First-principles data

With HISS, we obtain for Te substituting for I (site 2 of 5) in CdI2 [P-3m1] (1 in 30) a computed widest DOS gap near the Fermi level EF of 1.718 eV, a computed HOMO-LUMO gap of 1.175 eV, a net μ_spin per cell of 1 μB and a maximum spin magnetic moment on a single atom of 0.525 μB. As measured, undoped CdI2 (phase not stated) has a band gap of 3.1 eV (bulk).
Calculations on the (100) face of Cu₅Ru [C2/m] (t_film = 11.5 Å) with optB88-vdW yield a WF of 4.99 eV.
Calculations on the neutral V_Mo defect in MoSi₃C₄ [Pmm2] (32 atoms/cell) with MS-PBEl yield a density of states N(E) averaged over approximately EF ± 0.4 eV of 0.268 states/eV per atom.
Calculations on Zn₂Cu₉Au₃Ba₆As₁₀ [P1] (middle impurity pair) with DFT-r2SCAN yield a shortest Zn–Zn distance of 4.339 angstrom.
Calculations on the (112̄0) face of Cu₂Co [P6̄m2] (t_film = 4.9 Å) with DFT-HSE06 (remark: doubtful) yield a degree of spin polarisation around EF of -5.94 %.
Calculations on the (100) face of K₅H₃F₂ [C2/m] (t_film = 11.1 Å) with DFT-HSE06 yield a computed band-gap energy of 2.60 eV.
Calculations on MoW₉Si₁₇ [C2] with DFT-r2SCAN yield an a-axis length of 13.88 angstrom, a lattice constant b of 8.024 angstrom and a length of lattice vector c of 8.076 angstrom.
Calculations on Ca₂SiGeO₆ [Fm3̄m] with EV93 (remark: doubtful) yield a reciprocal of the direction-averaged inverse hole effective mass of 0.935 m_e.
With DFT-PBEsol, we obtain for the (101) face of Mo₄WSi₃ [I4/mcm] (t_film = 4.4 Å) a density of states N(E) averaged over approximately EF ± 0.2 eV of 0.833 states/eV per atom.
Calculations on BaSrW2O8 [I-4m2] with DFT-PBEsol yield a computed widest DOS gap near the Fermi level EF of 4.536 eV and a computed HOMO-LUMO gap of 4.536 eV.
Calculations on AlZnCu₄ [C2/m] with DFT-r2SCAN yield an enthalpy of formation of -0.15 eV/atom.
With DFT-r2SCAN, we obtain for the (110) surface of ScRu2Bi [Fm-3m] (4.5 Å film) a density of states N(E) averaged over approximately EF ± 0.2 eV of 0.788 states/eV per atom.
With DFT-r2SCAN, we obtain for Ca substituting for Mo in MoP [P3m1] (1 in 18) a density of states N(E) averaged over approximately EF ± 0.4 eV of 0.396 states/eV per atom.
Calculations on the (010) face of MoCS [Cmc2₁] (t_film = 15.1 Å) with DFT (LDA) yield a WF of 5.10 eV.
Calculations on InSiTe₃ [C2/m] with HSE06+D3 yield a computed band-gap energy of 1.17 eV.
With DFT-r2SCAN, we obtain for the Ta_Hf defect (site 2 of 2) in NbHf₂TiO₈ [Pmm2] (1/4 substitution) (remark: doubtful: it includes the strain energy of another functional's geometry) a ΔE_sub of 2.81 eV.